compound, symmetry, theory, V/N [Å³/atom]
HfGeBr4Cl2, Cm, r2SCAN, 36.5